DFT results

formula; symmetry; functional; D(E) averaged from about 0.2 eV below to about 0.2 eV above E_F [states/eV per atom]
Ir₂BaSb₂; I4/mmm, #139; MS2; 0.535